[Y(C2H4O7P2)(H2O)4]⁻ anion in water, capped trigonal prismatic, singlet, ligand bound by 3 phosphoryl O, protonated at alcohol O; ligand, in any protonation state: 1-hydroxyethane-1,1-diphosphonate | B3LYP-D4/C-PCM with 12 explicit outer waters | average distance from yttrium to the bound phosphoryl oxygen: 2.327 Å | mean Y–O(H2O) bond length: 2.399 Å | total number of HBs donated to the outer solvating waters: 7 | number of H-bonds accepted by the solute from the outer waters: 11
Y(H2PO4)2(H2O)6⁺ (aq), square antiprismatic, singlet, ligand bound by 2 phosphoryl O, protonated at phosphoryl O ×4; ligand, in any protonation state: phosphate | B3LYP-D4/C-PCM with 12 explicit outer waters | average distance from yttrium to the bound phosphoryl oxygen: 2.327 Å | mean Y–O(H2O) bond length: 2.449 Å | total number of HBs donated to the outer solvating waters: 13 | number of H-bonds accepted by the solute from the outer waters: 8